* La₂Ni₂Al₃ (C2/m): r2SCAN ε2^inter(3 eV) 12, ε2^inter(5 eV) 7.4
* Mg₈In₂Ga₃ (Cmmm): r2SCAN ε2^inter(3 eV) 13, ε2^inter(5 eV) 2.2
* NaNi(CO₃)₂ (R3̄): r2SCAN+U ε2^inter(3 eV) 0.75, ε2^inter(5 eV) 0.57
* Sc₃FeZn₂ (P4/mmm): r2SCAN ε2^inter(3 eV) 13, ε2^inter(5 eV) 7.8
* Nb₂WRh₉ (P4/mmm): r2SCAN ε2^inter(3 eV) 35, ε2^inter(5 eV) 8.5
* Mg₅IrPd₄ (P4/mmm): r2SCAN ε2^inter(0.5 eV) 65, ε2^inter(0.75 eV) 40, ε2^inter(1 eV) 29, ε2^inter(1.25 eV) 20, ε2^inter(1.5 eV) 16, ε2^inter(2 eV) 10
* CaCo₂AsP (I4mm): r2SCAN ε2^inter(0.5 eV) 29, ε2^inter(0.75 eV) 20, ε2^inter(1 eV) 17, ε2^inter(1.25 eV) 19, ε2^inter(1.5 eV) 16, ε2^inter(2 eV) 15
* TiAuZn (P6̄m2): r2SCAN ε2^inter(0.5 eV) 56, ε2^inter(0.75 eV) 32, ε2^inter(1 eV) 31, ε2^inter(1.25 eV) 34, ε2^inter(1.5 eV) 29, ε2^inter(2 eV) 21
* SrCu4F12 (Im-3): r2SCAN ε2^inter(3 eV) 2.3, ε2^inter(5 eV) 0.20
* CaIr₃Ga₄ (P4/mmm): r2SCAN ε2^inter(0.5 eV) 74, ε2^inter(0.75 eV) 61, ε2^inter(1 eV) 34, ε2^inter(1.25 eV) 25, ε2^inter(1.5 eV) 24, ε2^inter(2 eV) 18
* BaPdZn₂ (R3̄m): r2SCAN ε2^inter(0.5 eV) 42, ε2^inter(0.75 eV) 47, ε2^inter(1 eV) 25, ε2^inter(1.25 eV) 20, ε2^inter(1.5 eV) 14, ε2^inter(2 eV) 9.5
* Mg₃Rh₂PdSn₃ (P6̄2m): r2SCAN ε2^inter(3 eV) 15, ε2^inter(5 eV) 8.8
* NbPd₉Al₂ (P4/mmm): r2SCAN ε2^inter(0.5 eV) 30, ε2^inter(0.75 eV) 33, ε2^inter(1 eV) 42, ε2^inter(1.25 eV) 42, ε2^inter(1.5 eV) 44, ε2^inter(2 eV) 42
* LaNiCuP2 (I-4m2): r2SCAN ε2^inter(3 eV) 12, ε2^inter(5 eV) 9.3
* BaAuZn2Ga (Imm2): r2SCAN ε2^inter(3 eV) 6.6, ε2^inter(5 eV) 6.0
* RhIr₂Ga₃ (P4/mmm): r2SCAN ε2^inter(0.5 eV) 24, ε2^inter(0.75 eV) 23, ε2^inter(1 eV) 26, ε2^inter(1.25 eV) 21, ε2^inter(1.5 eV) 19, ε2^inter(2 eV) 16
* NiPd₄Al₅ (P4/mmm): r2SCAN ε2^inter(3 eV) 9.7, ε2^inter(5 eV) 5.9
* MgRhCu2 (P4/mmm): r2SCAN ε2^inter(0.5 eV) 27, ε2^inter(0.75 eV) 18, ε2^inter(1 eV) 20, ε2^inter(1.25 eV) 20, ε2^inter(1.5 eV) 20, ε2^inter(2 eV) 20
* Cu₂Au₃Zn₄ (C2/m): r2SCAN ε2^inter(0.5 eV) 73, ε2^inter(0.75 eV) 50, ε2^inter(1 eV) 32, ε2^inter(1.25 eV) 18, ε2^inter(1.5 eV) 11, ε2^inter(2 eV) 11
* CaMgPt (P6̄2m): r2SCAN ε2^inter(3 eV) 6.8, ε2^inter(5 eV) 4.4
* Ca₂LaCu₄Ga₂ (C2/m): r2SCAN ε2^inter(3 eV) 6.2, ε2^inter(5 eV) 6.3
* HfTiCSb (P3̄m1): r2SCAN ε2^inter(3 eV) 12, ε2^inter(5 eV) 13
* Sr₂Cu₄AgAs₃ (P4̄m2): r2SCAN ε2^inter(3 eV) 14, ε2^inter(5 eV) 7.3
* ordered Zr₀.₅Ti₀.₅Rh₂Zn (P4/mmm): r2SCAN ε2^inter(3 eV) 21, ε2^inter(5 eV) 9.2